Calculated properties

MgVO3 (space group Cmcm, no. 63) was studied in mTASK, where its magnetic moment equals 0.20 μB/atom.